Within r2SCAN+SOC, holes in Bi4SnTe7 [P-3m1] (remark: The undoped crystal's own electrons and holes change the coefficient by 10 μV/K or more up to 10¹⁹ per cm³ at 300 K, up to 10²⁰ at 600 K and up to 10²⁰ at 900 K, and the second set's often at heavier doping and lower temperature too. Those values, of which some even have their sign reversed, hang on the gap, and on giving electrons and holes the same relaxation time. r2SCAN usually makes a gap too narrow. HSE06 gives these bands a gap of 0.06 eV) is found to have a Seebeck coefficient (1e+18 cm⁻³ doping, 600 K) of 14 uV/K and a Seebeck coefficient (1e+19 cm⁻³ doping, 600 K) of 35 uV/K.
Within r2SCAN+SOC, Cr2FeIr9 [P4/mmm] is found to have an orbital moment per Fe atom (M ∥ a) of 0.089 Bohr magnetons.
Within r²SCAN, the Mössbauer hyperfine parameters of 193Ir in Ga₃IrRh₂Ti₃ [#189] is found to have a quadrupolar splitting for Ir of 5.19 mm/s, a principal EFG component Vzz at the Ir site of 33.7 ×10²¹ V/m² and an iridium electric field gradient (EFG) asymmetry parameter of 0.00.
Bi₂Sn₂Hg [#127] was studied in r2SCAN+rVV10, where its principal EFG component Vzz at the Hg site equals 7.00 ×10²¹ V/m², its mercury electric field gradient (EFG) asymmetry parameter equals 0.00, its modulus of the mercury nuclear quadrupole coupling e²Qq/h equals 65.5 MHz and its highest pure quadrupole resonance frequency of mercury equals 32.7 MHz.
InP(100) (F-43m) grown on CdSnP₂(100) (I-42d), lattice match 2 was studied in HSE (remark: not checked against measurements), where its conduction band step from CdSnP₂ to InP equals 0.15 eV.
Holes in MgNa₂Si₅O₁₂ [#13] was studied in r2SCAN+SOC (remark: The holes are so heavy that they may hop rather than move in bands, which the calculation assumes), where its peak relaxation-time-normalized power factor at 300 K equals 5.9 ×10¹⁰ W/(m K² s).
IrRhSr₂Si₂ [#115] was studied in r2SCAN+rVV10, where its principal EFG component Vzz at the Rh site equals 1.44 ×10²¹ V/m².
Within r²SCAN, a neutral missing Ir atom (VIr) in Al₄IrNiCo₂ [#166] (Ir-rich chemical potentials) is found to have a formation energy of the unrelaxed defect of 2.95 eV.
Within r²SCAN, the Mössbauer hyperfine parameters of 193Ir in IrNiTa₂ [#123] is found to have a quadrupolar splitting for Ir of -1.66 mm/s, a principal EFG component Vzz at the Ir site of -10.7 ×10²¹ V/m² and an iridium electric field gradient (EFG) asymmetry parameter of 0.00.
Within HSE06+SOC, Mo₂Se₃S [#156] is found to have a thermoelectric power of the undoped crystal parallel to the c axis at 600 K of 488 uV/K and a thermoelectric power of the undoped crystal parallel to the c axis at 900 K of -124 uV/K.
Within HSE06+SOC, Ge2TeS [P21/m] is found to have a Seebeck coefficient α without doping (third most conductive axis, T = 600 K) of 118 uV/K and a Seebeck coefficient α without doping (third most conductive axis, T = 900 K) of -74 uV/K.
Ti3Cu4Si4 [Immm] was studied in r2SCAN+SOC, where its magnetic anisotropy energy density equals 0.0092 MJ/m³ and its magnetic anisotropy ΔE equals 0.0029 meV per magnetic atom.